DFT results

## clean Co(0001) vs. SiOCH modelled as methylated a-SiO₂ with 2.8 Si-CH₃/nm² and 1.4 OH/nm², initial uptake of bis(ethylcyclopentadienyl)ruthenium after the inhibitor aniline (100 Pa; a full layer wherever it stays), p_precursor = 10 Pa
transition-state theory on optB88-vdW//r2SCAN+rVV10 (no better than guessing on published processes) results
remark: r2SCAN+rVV10 missed its lab check on sticking probabilities; first steps on ideal surfaces, not a film's selectivity; one patch of a glass that a learned potential made; the limits are for a further step that takes 1 s or no time; the slab may have a lower form; this approach missed its lab check on selectivity; uptake on Co(0001) may be too high; uptake on SiOCH is rough
lower bound on log10 of the ratio of uptake rates, Co(0001) to SiOCH, at 150 °C: 9.9
upper bound on log10 of the uptake-rate ratio, Co(0001) to SiOCH, at 150 °C: 13.6